With r2SCAN+rVV10, we obtain for a (10-10) slab of Ga3RhY2 (space group P63/mmc, no. 194) (4.7 Å film) an electronic density of states near the Fermi level (within about 0.2 eV) of 0.823 states/eV per atom.
With N12, we obtain for a (010) thin film of Ni3Co2As2 (about 11 Å thick (on the ordered crystal's own axes), with Ru for the outermost Co) an electronic density of states near the Fermi level (within about 0.2 eV) of 1.009 states/eV per atom.
Calculations on AuNbZr2 (space group P4/mmm, no. 123) with r2SCAN yield an electronic density of states near the Fermi level (within about 0.2 eV) of 0.953 states/eV per atom and an average Fermi velocity of 3.985 10⁵ m/s.
With PBEsol, we obtain for the (001) surface of SnSeTe (space group Pnma) (8.8 Å film) an electronic density of states near the Fermi level (within about 0.2 eV) of 0.142 states/eV per atom.
Calculations on the (110) surface of Ge3Te4 (space group C2/m) (11.4 Å film) with HSE06 yield an electronic density of states near the Fermi level (within about 0.2 eV) of 0.305 states/eV per atom.
With HSE06, we obtain for a (11-20) slab of Sc2N (space group P63mc, no. 186) (8.0 Å film) an electronic density of states near the Fermi level (within about 0.2 eV) of 0.713 states/eV per atom.
Calculations on the (101) surface of Ta4NbIr5 (space group P4/mmm) (11.3 Å film) with r2SCAN+SOC yield an electronic density of states near the Fermi level (within about 0.2 eV) of 0.707 states/eV per atom.
With r2SCAN, we obtain for the (100) surface of CaRh2GeP (space group I4mm) (4.0 Å film) an electronic density of states near the Fermi level (within about 0.2 eV) of 0.515 states/eV per atom.
With HISS, we obtain for a (101) slab of Ga4Cu4Sr (space group I4/m, no. 87) (7.9 Å film) an electronic density of states near the Fermi level (within about 0.2 eV) of 0.319 states/eV per atom.
Calculations on a (110) slab of Ba3O2 (space group I41md, no. 109) (10.9 Å film) with HSE06 yield an electronic density of states near the Fermi level (within about 0.2 eV) of 0.396 states/eV per atom.
With HSE06, we obtain for the (110) surface of TaCoNiAl (space group F-43m) (6.3 Å film) an electronic density of states near the Fermi level (within about 0.2 eV) of 0.313 states/eV per atom.
With LDA+U, we obtain for Er2Mg (space group I4/mmm, no. 139) an electronic density of states near the Fermi level (within about 0.2 eV) of 1.985 states/eV per atom, an average Fermi velocity of 1.261 10⁵ m/s, a near-EF spin polarization of -61.16 % and a maximum spin magnetic moment on a single atom of 2.256 Bohr magnetons.